Simulation summary

At the r²SCAN level, orthorhombic LaTaON2 [Pmc2_1, orthorhombic] shows a rms displacement along one axis at 298 K (La) of 0.077 Å, a rms displacement along one axis at 298 K (Ta) of 0.056 Å, a rms displacement along one axis at 298 K (O) of 0.077 Å and a rms displacement along one axis at 298 K (N) of 0.085 Å.